Calculated properties

* HfZrSi2S2 in Imma: HSE (remark: doubtful: it includes the strain energy of another functional's geometry) energy of mixing from ZrSiS and HfSiS in the P4/nmm structure 0.496 meV/atom